Computed values

Q: What does DFT (r2SCAN) give for a freestanding 0.66 nm thick membrane with (100) surface orientation, made of TaN [Fm-3m, #225] (3-monolayer film, J ∥ [011], 300 K) (remark: not checked against measurements)?
A: The ballistic conductance per width (Fermi level shifted by -0.2 eV) is 12.9 G₀/nm, the ballistic conductance per width (Fermi level shifted by -0.1 eV) is 14.4 G₀/nm, the ballistic conductance per width (Fermi level shifted by +0.1 eV) is 14.6 G₀/nm and the ballistic conductance per width (Fermi level shifted by +0.2 eV) is 13.9 G₀/nm.